Calculated properties

[r²SCAN+rVV10] Li₃AlGeO₅ (#33): bulk modulus = 88 GPa
[r2SCAN meta-GGA] OsGe₂ (#12): shear modulus = 120 GPa, Young's modulus = 294 GPa
[HSE06 hybrid DFT] M-LiTa₃O₈: net magnetic moment = 0.00 μB/atom
[r2SCAN meta-GGA] NiRhGa (#12): formation energy = -0.42 eV/atom